First-principles data

formula	symmetry	case	functional	remark	hole mass (harmonic mean over directions) [m_e]
RuCrO₃	R3c, No. 161	-	SCAN	not the ground state; doubtful	2.461
Zn2SeTe	P3m1	-	mBJ	-	0.379
Ge₂N₂O	Cmc2₁, No. 36	-	DFT-PBEsol	-	1.511
cubic barium titanium oxide	-	+1% (111) biaxial strain	DFT (LDA)	-	1.122
Mg₃PbS₄	R3m, No. 160	-	DFT-r2SCAN	doubtful	2.324
CdZnSi₂O₆	Cm, No. 8	+1.5% biaxial strain parallel to (010), zero out-of-plane strain	PBE+D3	doubtful	0.850
TiGe₂O₆	C2, No. 5	-3% [001] uniaxial strain	DFT-PBEsol	doubtful	3.422
NbTaS₅	Pmm2, No. 25	-	DFT-PBEsol	-	1.519